Task: estimate the r2SCAN meta-GGA result for the B31 rhodium monogermanide(111) surface.
Answer: electron work function 4.4 eV

Task: estimate the r2SCAN meta-GGA result for a (10-13) slab of trigonal MgScTa<sub>2</sub>N<sub>4</sub> (magnesium scandium tantalum nitride) [No. 164].
Answer: electron work function 3.4 eV

Task: estimate the r2SCAN meta-GGA result for the (0001) surface of TiVC [R-3m].
Answer: electron work function 4.7 eV

Task: estimate the r2SCAN meta-GGA result for the tetragonal intermetallic Cu<sub>2</sub>Au<sub>5</sub>In(112) surface [No. 139].
Answer: electron work function 4.6 eV

Q: What does DFT (PBEsol) give for the (10-10) surface of Cr2GeC MAX phase [P63/mmc]?
A: The electron work function is 4.4 eV.

Q: What does DFT (PBEsol) give for the Nb2AuN (1 3 0) surface [Cmcm]?
A: The electron work function is 4.0 eV.